Calculated properties

Calculations on neutral lithium in an interstitial position in ordered W0.75Mo0.25S1.5Se0.5 (space group #156) (36-atom cell, from the pure elements) with PBE+D3(BJ) (remark: doubtful) yield a defect formation energy of -0.62 eV.